{"compound": "Zr2In", "space_group": "#63", "method": "r2SCAN", "lattice constant a [Å]": 5.060, "unit-cell edge length b [Å]": 8.767, "c [Å]": 6.052, "crystal density [g/cm3]": 7.355, "average nearest-neighbour interatomic distance [Å]": 2.956, "mean bond length at the In site for 11-fold coordination [Å]": 3.142}
{"compound": "KBiSTe", "space_group": "#160", "method": "r2SCAN", "lattice constant a [Å]": 4.339, "c [Å]": 23.53}
{"compound": "ordered In0.125Ga0.875Sb", "space_group": "#25", "system": "Si-for-Ga substitution (site 1 of 5), on 1 of 14 sublattice sites", "method": "r2SCAN", "lattice constant a [Å]": 4.389, "unit-cell edge length b [Å]": 8.788, "c [Å]": 12.35, "average bond length at the dopant site (4 nearest neighbors) [Å]": 2.663, "change in average atomic volume [%]": 0.639}
{"compound": "Cd3In2GeO8", "space_group": "#1", "method": "PBEsol", "lattice constant a [Å]": 3.375, "unit-cell edge length b [Å]": 6.222, "c [Å]": 9.204}
{"compound": "LaPtGa2", "space_group": "#63", "method": "r2SCAN", "lattice constant a [Å]": 4.408, "unit-cell edge length b [Å]": 17.95, "c [Å]": 4.305, "crystal density [g/cm3]": 9.229, "average nearest-neighbour interatomic distance [Å]": 2.710, "shortest interatomic distance [Å]": 2.494}
{"compound": "Ru3Co6Cu5", "space_group": "P3m1", "system": "Au substituting for Ru (site 2 of 3), 11.1% Au", "method": "PBEsol", "lattice constant a [Å]": 2.562, "c [Å]": 28.59, "average bond length at the dopant site (12 nearest neighbors) [Å]": 2.614, "change in average atomic volume [%]": 0.780}
{"compound": "wurtzite ZnO", "space_group": "P63mc", "system": "Sn substituting for Zn, 1 in 18", "method": "r2SCAN", "lattice constant a [Å]": 3.251, "c [Å]": 5.298, "average bond length at the dopant site (4 nearest neighbors) [Å]": 2.180, "change in average atomic volume [%]": 2.673}
{"compound": "LiBaBi", "space_group": "#129", "method": "PBEsol", "lattice constant a [Å]": 4.978, "c [Å]": 7.622, "crystal density [g/cm3]": 6.211, "average nearest-neighbour interatomic distance [Å]": 3.126, "shortest interatomic distance [Å]": 2.966}
{"compound": "ordered SnS0.5Se1.5", "space_group": "#1", "system": "P-for-Se substitution (site 5 of 6), on 1 of 12 sublattice sites", "method": "r²SCAN+D3(BJ)", "lattice constant a [Å]": 3.810, "unit-cell edge length b [Å]": 6.591, "c [Å]": 12.38, "average bond length at the dopant site (3 nearest neighbors) [Å]": 2.593, "change in average atomic volume [%]": -3.135}
{"compound": "TaNb4VC3", "space_group": "#156", "system": "B-for-C substitution (next to 3 Nb and 3 V), on 1 of 12 sublattice sites", "method": "r2SCAN", "lattice constant a [Å]": 3.101, "c [Å]": 14.71, "average bond length at the dopant site (6 nearest neighbors) [Å]": 2.179, "change in average atomic volume [%]": 0.433}
{"compound": "Hf4GeC2Bi", "space_group": "P-6m2", "method": "r2SCAN", "lattice constant a [Å]": 3.365, "c [Å]": 13.85}
{"compound": "KTl", "space_group": "P63/mmc", "method": "r2SCAN", "lattice constant a [Å]": 5.384, "c [Å]": 12.41}
{"compound": "YRhH6", "space_group": "#166", "system": "Ba-for-Y substitution, on 1 of 4 sublattice sites", "method": "PBEsol", "lattice constant a [Å]": 4.503, "c [Å]": 11.52, "average bond length at the dopant site (12 nearest neighbors) [Å]": 2.601, "change in average atomic volume [%]": 6.922}
{"compound": "Bi2OS2", "space_group": "#36", "system": "Sb-for-Bi substitution (3-fold site), on 1 of 12 sublattice sites", "method": "r2SCAN", "lattice constant a [Å]": 3.924, "unit-cell edge length b [Å]": 15.35, "c [Å]": 7.551, "mean distance between the dopant and the closest atom [Å]": 2.015, "change in average atomic volume [%]": 0.083}
{"compound": "ordered Ga0.75Al0.25P0.25As0.75", "space_group": "#25", "system": "Hg-for-Al substitution, on 1 of 4 sublattice sites", "method": "r2SCAN", "lattice constant a [Å]": 3.994, "unit-cell edge length b [Å]": 7.962, "c [Å]": 5.637, "average bond length at the dopant site (4 nearest neighbors) [Å]": 2.557, "change in average atomic volume [%]": 1.165}
{"compound": "Zr2Co2Li", "space_group": "#71", "method": "r2SCAN", "lattice constant a [Å]": 4.082, "unit-cell edge length b [Å]": 5.267, "c [Å]": 7.250, "crystal density [g/cm3]": 6.546, "average nearest-neighbour interatomic distance [Å]": 2.437, "mean bond length at the Li site for 4-fold coordination [Å]": 2.537}
{"compound": "Ti3InN", "space_group": "#221", "system": "Rh-for-In substitution, on 1 of 8 sublattice sites", "method": "r2SCAN", "lattice constant a [Å]": 4.173, "average bond length at the dopant site (12 nearest neighbors) [Å]": 2.879, "change in average atomic volume [%]": -0.603}
{"compound": "MnCoPd3Ni3", "space_group": "#99", "system": "Zn-for-Ni substitution (next to 2 Co, 2 Mn, 6 Ni and 2 Pd), on 1 of 12 sublattice sites", "method": "r2SCAN", "lattice constant a [Å]": 3.748, "c [Å]": 7.339, "average bond length at the dopant site (12 nearest neighbors) [Å]": 2.602, "change in average atomic volume [%]": 0.670}
{"compound": "HgS", "space_group": "#31", "method": "r2SCAN", "lattice constant a [Å]": 11.46, "unit-cell edge length b [Å]": 4.049, "c [Å]": 6.366, "crystal density [g/cm3]": 7.850, "average nearest-neighbour interatomic distance [Å]": 2.448, "shortest interatomic distance [Å]": 2.430, "observed": "HgS (alpha, P3121): density 8.1 g/cm³ (298 K)"}
{"compound": "ordered Ga0.5Al1.5BAs3", "space_group": "#156", "system": "Ge-for-As substitution (site 3 of 6), on 1 of 24 sublattice sites", "method": "r2SCAN", "lattice constant a [Å]": 3.804, "c [Å]": 18.95, "average bond length at the dopant site (4 nearest neighbors) [Å]": 2.410, "change in average atomic volume [%]": -0.010}
{"compound": "CaMg2CdSe4", "space_group": "#139", "method": "PBEsol", "lattice constant a [Å]": 5.648, "c [Å]": 11.18, "crystal density [g/cm3]": 4.816, "average nearest-neighbour interatomic distance [Å]": 2.771, "mean bond length at the Se site for 6-fold coordination [Å]": 2.814}
{"compound": "chalcopyrite CdSiP2", "method": "r2SCAN", "lattice constant a [Å]": 5.697, "c [Å]": 10.47, "observed": "a = 5.678, c = 10.423 Å (tetragonal)"}
{"compound": "Ag7Al", "space_group": "#47", "system": "Au-for-Ag substitution (site 3 of 4), on 1 of 28 sublattice sites", "method": "r2SCAN", "lattice constant a [Å]": 2.923, "unit-cell edge length b [Å]": 5.843, "c [Å]": 7.970, "average bond length at the dopant site (12 nearest neighbors) [Å]": 2.903, "change in average atomic volume [%]": 0.048}
{"compound": "Rh2PtNiAl4", "space_group": "#166", "method": "r2SCAN", "lattice constant a [Å]": 4.208, "c [Å]": 20.65}